reaction MoH2Cp2* + O* → MoH2(cyclo[CCHCHCHCH])(Cp)* + OH* on Mo(110) precovered with 11.4 O per nm², supercell area of 1.75 nm² / RPBE//rev-vdW-DF2 (remark: the layer has a lower arrangement that the search missed; the layer rearranges into a higher form than its reference, and a lower one may exist; it binds differently on the clean surface; the clean surface's cell may differ in width) / energy of the transition state less that on the clean surface, both relative to the gas: 3.64 eV
reaction Ru(cymene)(chd)* → Ru(cyclo[C(CH(CH3)2)CHCHC(CH2)CHCH])(chd)* + H* on Ru(0001) precovered with 3.8 NH per nm², 1.59 nm² cell, chd: 1,3-cyclohexadiene, cymene: p-cymene / r2SCAN+rVV10//rev-vdW-DF2 (remark: the same calculation in rev-vdW-DF2 missed its lab check on clean surfaces' barriers; it binds differently on the clean surface) / energy of the transition state less that on the clean surface, both relative to the gas: 0.84 eV